DFT results

PET-OMAD-S (machine-learned potential) run on orthorhombic SnBi2Te4 (space group Fmmm, orthorhombic) finished: energy relative to the ordered I-4m2 structure = 21.30 meV/atom
DFT-r2SCAN run on orthorhombic HfSnS4 (space group Pmma, orthorhombic) finished: energy relative to the ordered I-4m2 structure = -1.803 meV/atom